Simulation summary

freestanding (101)-oriented HfO2 thin film 6 cation layers thick, cut from the ferroelectric orthorhombic Pca2_1 phase, polar axis c, 1×2 cell, with 1 × (O²⁻ added on the positive face and O²⁻ taken off on the negative face) per 73 Å² cell by r2SCAN+rVV10 (remark: not checked against measurements) -> spacing between cation layers 1 and 2 (counted from the polarization's positive face) 1.593 Å, spacing between cation layers 2 and 3 (counted from the polarization's positive face) 1.900 Å, spacing between cation layers 3 and 4 (counted from the polarization's positive face) 1.769 Å, spacing between cation layers 4 and 5 (counted from the polarization's positive face) 1.844 Å, spacing between cation layers 5 and 6 (counted from the polarization's positive face) 1.686 Å
slab model of the monoclinic Hf0.5Zr0.5O2 (010) surface (P21/c, free-standing, 6 cation layers), Hf and Zr in alternate planes, bare by r2SCAN+rVV10 (remark: not checked against measurements) -> spacing between cation layers 1 and 2 (counted from the surface, mean of both faces) 2.396 Å, spacing between cation layers 2 and 3 (counted from the surface, mean of both faces) 2.655 Å, spacing between cation layers 3 and 4 (counted from the surface, mean of both faces) 2.585 Å
isolated slab with 5 metal-atom layers built from bulk P42/nmc ZrO2 in the (101) orientation, indexed on a 3.6 × 3.6 × 5.2 Å cell, at +1.5% biaxial strain, bare by r2SCAN+rVV10 (remark: not checked against measurements; it may have no barrier to the lower form; only metastable) -> spacing between cation layers 1 and 2 (counted from the surface, mean of both faces) 2.875 Å, spacing between cation layers 2 and 3 (counted from the surface, mean of both faces) 2.904 Å